Simulation summary

Calculations on La4S2TeSeH4 (space group C2/m) (-0.75% (010) biaxial strain) with SevenNet-0 (machine-learned potential) yield a volume of 19.4 Å3/atom.